DFT results

With LDA, we obtain for GaAl4N2As3 (space group R3m) (-0.75% biaxial strain in the (0001) plane) a density of states within about 0.2 eV of the Fermi level of 0.077 states/eV per atom, an energy relative to the unstrained cell of 1.158 meV/atom and a mean in-plane stress, positive in tension of -1.401 GPa.
With GGA-PBEsol, we obtain for IrGe2 (space group Pnnm) a bulk modulus of 154 GPa.
With r²SCAN, we obtain for AlSnSe2 (space group I4/mcm) a density of states within about 0.4 eV of the Fermi level of 0.288 states/eV per atom and a highest zone-centre vibration of the computed cell of 412.2 cm⁻¹.
With GGA-PBEsol, we obtain for LiNbRhGa (space group F-43m) (remark: without LO-TO splitting) a highest zone-center phonon frequency of 439 cm⁻¹.
Calculations on ordered ScSi0.5Ge0.5S3 (space group R3) with r2SCAN+rVV10 yield a calculated smallest direct gap of 1.553 eV.
Calculations on FeSi-type PtAl (biaxially strained by +1.6% in the (111) plane) with HSE yield a volume of 15 Å³ per atom.
With r²SCAN, we obtain for rhombohedral perovskite potassium niobium oxide a highest zone-centre vibration of the computed cell of 902.2 cm⁻¹.
With GGA-PBEsol, we obtain for K2MgGeS4 (space group I-42m) a volume of 23 Å³ per atom.
Calculations on CdMg4S4Se (space group I-4m2) (-4.5% biaxial strain in the (110) plane) with r²SCAN yield a lowest optical phonon at the zone centre (negative if imaginary) of 51.05 cm⁻¹, a mean electronic relative permittivity of 4.211 and a long-wavelength refractive index (mean over directions) of 2.052.
With HSE, we obtain for SrH2CdO2Cl2 (space group P3m1) a lowest optical phonon at the zone centre (negative if imaginary) of 38.53 cm⁻¹.
Calculations on Hf3Ru2Ni (space group P4/mmm) with SevenNet-l3i5 (machine-learned potential) yield a bulk modulus of 182 GPa.
With PET-OMAD-S (machine-learned potential), we obtain for Ir4Cd4AlB (space group C2/m) (at the lattice parameters of Ir4In4AlB) (remark: without LO-TO splitting) a highest zone-center phonon frequency of 644 cm⁻¹.
Calculations on Cd3ZnS3Te (space group R3m) with WC (remark: doubtful: it includes the strain energy of another functional's geometry) yield a formation energy of -0.6 eV per atom.
With SCAN+rVV10, we obtain for In2GeCl2Br2 (space group Immm) a hole mass (harmonic mean over directions) of 0.719 m_e.
Calculations on potassium hexafluoroosmate(V) (KOsF6) (space group R-3m) with SevenNet-l3i5 (machine-learned potential) yield a shear modulus (Hill average) of 4.03 GPa, a Young's modulus (Hill average) of 11.31 GPa, an elastic constant C11 of 26.44 GPa, an elastic constant C12 of 18.75 GPa, an elastic constant C13 of 12.66 GPa and an elastic constant C33 of 32.38 GPa.
Calculations on VW2MoSi8 (space group Cmmm) with HISS yield a volume of 13 Å³ per atom.